Q: What does HSE06-D3(BJ)//r2SCAN+rVV10 give for tricarbonyl(2,3-dimethylbutadiene)ruthenium adsorbed on H-passivated Si(100)-2×1 with each dimer atom bonded to one H (lateral cell area: 1.18 nm²) (remark: not checked against measurements)?
A: The energy change on adsorption of the intact molecule (negative if bound) is -0.68 eV.

Task: estimate the r2SCAN+rVV10 result for an isolated Mn atom on suspended single-layer h-BN containing a V_B, strained 6% biaxially in tension (remark: not checked against measurements).
Answer: energy barrier for passing through the monolayer from the landing site 0.01 eV

Task: estimate the r²SCAN result for an O atom (bonded to 4 In; 3.06 Å from the defect) at interstitial H (charge -1; as a hydroxyl; nearest metals In at 2.4 Å, In at 2.6 Å, In at 2.7 Å, In at 2.8 Å and Ga at 3.1 Å) in amorphous ternary oxide containing indium and gallium in a mole ratio of 2 to 1 (remark: such values missed their lab check; a learned potential made the glass; metals trap two of the electrons, and in HSE06 such forms are almost never as stable as charge +1).
Answer: C_Q(¹⁷O) -2.55 MHz and electric-field-gradient (EFG) asymmetry η 0.60

Q: What does r2SCAN on r2SCAN+rVV10 geometries give for a Pca2_1 Hf0.5Zr0.5O2 (111) slab in vacuum (5 cation layers) (polarization along c, alternating Hf and Zr planes, 1 O per 45 Å² cell on each surface replaced by 2 Cl each) (remark: not checked against measurements; includes the effect of the field from its faces' net charge; it may have no barrier to the lower form; only metastable)?
A: The area-normalized excess energy ΔE/2A (average of both faces, relative to the crystal and free HCl and H2O at 0 K) is 0.802 J/m2, the E − E_ref (ref.: bulk monoclinic P21/c with isolated HCl and H2O at 0 K) is 281.8 meV per cation and the reaction energy ΔEr of the pristine film with HCl, releasing H2O, per O replaced by 2 Cl (negative if favourable) is -1.733 eV.